With r2SCAN meta-GGA, we obtain for Ce(Nb) (4-fold site) in tetragonal Nb4N3 (12.5% Ce doping) a density of states within about 0.4 eV of the Fermi level of 0.561 states/eV per atom.

With DFT-LDA, we obtain for Va(Al)[0] (14-fold site) in Al3V2 in C2/m, No. 12 (30-atom host supercell) a density of states within about 0.4 eV of the Fermi level of 0.664 states/eV per atom.

Calculations on AlCu3 in Immm, No. 71 with WC yield a density of states within about 0.4 eV of the Fermi level of 0.269 states/eV per atom.

With r2SCAN meta-GGA, we obtain for Ti(Nb) in RuMoNb6 in Pm-3, No. 200 (on 1 of 24 sublattice sites) a density of states within about 0.4 eV of the Fermi level of 0.966 states/eV per atom.

With r2SCAN+SOC, we obtain for ordered Ta0.5Nb0.5SiP in P4mm, No. 99 a density of states within about 0.4 eV of the Fermi level of 0.211 states/eV per atom.

With r2SCAN meta-GGA, we obtain for ZrTi3Sb2P2 in P3m1 a density of states within about 0.4 eV of the Fermi level of 0.415 states/eV per atom.

With r2SCAN+SOC, we obtain for Te(i)[0] in BiAg5Te6 in C2/m, No. 12 (36-atom host supercell) a density of states within about 0.4 eV of the Fermi level of 0.463 states/eV per atom.

With HSEsol, we obtain for Li substituting for Au in Y4AuCu2Zn in R-3m (1 in 4) a density of states within about 0.4 eV of the Fermi level of 0.568 states/eV per atom.

With r2SCAN meta-GGA, we obtain for v(Pt)[0] (site 2 of 4) in Pt9TiSc2 in P4/mmm, No. 123 (24-atom host supercell) a density of states within about 0.4 eV of the Fermi level of 0.476 states/eV per atom.

With OFR2, we obtain for B(i)[0] in Ru6WTa in P4/mmm, No. 123 (32-atom host supercell) a density of states within about 0.4 eV of the Fermi level of 0.906 states/eV per atom.

With r2SCAN meta-GGA, we obtain for GaCoMn2 in F-43m, No. 216 a density of states within about 0.4 eV of the Fermi level of 0.420 states/eV per atom, a spin polarisation near the Fermi level of 5.04 % and a largest spin moment on one atom of 3.581 μB.

Calculations on As(Co) in SnCo2Mn in Fm-3m, No. 225 (on 1 of 16 sublattice sites) with r2SCAN meta-GGA yield a density of states within about 0.4 eV of the Fermi level of 0.356 states/eV per atom, a spin polarisation near the Fermi level of 14.68 %, a net spin moment of the cell of 46.04 μB and a largest spin moment on one atom of 3.619 μB.

With AM05, we obtain for C(N) in Hf2GeN in P63/mmc, No. 194 (on 1 of 8 sublattice sites) a density of states within about 0.4 eV of the Fermi level of 0.363 states/eV per atom.

Calculations on MnMoFe2 in Immm, No. 71 with r2SCAN meta-GGA (remark: doubtful) yield a density of states within about 0.4 eV of the Fermi level of 0.875 states/eV per atom, a spin polarisation near the Fermi level of 12.00 % and a largest spin moment on one atom of 3.014 μB.

Calculations on In(Zn) (6-fold site) in Zn8PtCa3 in R-3m, No. 166 (on 1 of 32 sublattice sites) with HISS yield a density of states within about 0.4 eV of the Fermi level of 0.335 states/eV per atom.

Calculations on Sr2Ag2PBi in P3m1, No. 156 with OFR2 yield a density of states within about 0.4 eV of the Fermi level of 0.106 states/eV per atom.

With r2SCAN meta-GGA, we obtain for v(Ru)[0] (next to 6 Ru, 7 Sc and 1 Ti) in Ru6TiSc5 in Cmmm, No. 65 (36-atom host supercell) a density of states within about 0.4 eV of the Fermi level of 0.709 states/eV per atom.

Calculations on Nb(In) (site 2 of 2) in In5Ti2 in P4/mbm, No. 127 (5% Nb doping) with DFT (PBEsol) yield a density of states within about 0.4 eV of the Fermi level of 0.718 states/eV per atom.

With DFT (PBEsol), we obtain for a neutral Sn vacancy (7-fold site) in Zr2Ni3Sn2 in R3m (28-atom cell) a density of states within about 0.4 eV of the Fermi level of 0.514 states/eV per atom.

With r2SCAN-L, we obtain for B2 RuTa a density of states within about 0.4 eV of the Fermi level of 1.367 states/eV per atom.

With HSE06 hybrid DFT, we obtain for Mg(Ti) (site 1 of 3) in Ti5NbC6 in P-3m1, No. 164 (on 1 of 20 sublattice sites) a density of states within about 0.4 eV of the Fermi level of 0.144 states/eV per atom.

With TM, we obtain for Au(Cu) in Cu2YLa in Fm-3m, No. 225 (on 1 of 16 sublattice sites) a density of states within about 0.4 eV of the Fermi level of 0.916 states/eV per atom.

With SOGGA, we obtain for Al(Ga) (10-fold site) in Ga6Zn2Ba in P4/mmm, No. 123 (on 1 of 24 sublattice sites) (remark: doubtful) a density of states within about 0.4 eV of the Fermi level of 0.340 states/eV per atom.

Calculations on Pt2Mg5 in C2/c, No. 15 with mTASK yield a density of states within about 0.4 eV of the Fermi level of 0.321 states/eV per atom.